DFT results

When CsRbBr2F4 (space group R-3m) is calculated with LDA (remark: doubtful: it relaxed to a cell whose proportions differ from the given one's by over 8%), the C13 is 28.33 GPa, the C33 is 70.16 GPa, the C44 is 19.88 GPa, the polycrystalline Poisson's ratio ν (Hill average) is 0.314, the isotropic aggregate VP is 3.478 km/s and the polycrystalline shear wave velocity is 1.810 km/s. When Li4CdN2 (space group No. 12) is calculated with PBEsol (remark: doubtful: it relaxed to a cell whose proportions differ from the given one's by over 8%), the C13 is 27.74 GPa, the C33 is 220.1 GPa, the C44 is 32.35 GPa, the median energy of optical transitions is 3.595 eV, the polycrystalline Poisson's ratio ν (Hill average) is 0.239 and the isotropic aggregate VP is 5.817 km/s. When Hf2MoPt (space group No. 123) is calculated with BEEF-vdW, the C13 is 113.3 GPa, the C33 is 277.9 GPa, the C44 is 62.71 GPa, the polycrystalline Poisson's ratio ν (Hill average) is 0.326, the isotropic aggregate VP is 4.219 km/s and the polycrystalline shear wave velocity is 2.144 km/s. When MoVS2Se2 (space group No. 187) is calculated with r²SCAN+D3(BJ), the C13 is 12.68 GPa, the C33 is 48.72 GPa, the C44 is 14.64 GPa, the highest spin moment of any atom is 0.996 μB and the polycrystalline Poisson's ratio ν (Hill average) is 0.219.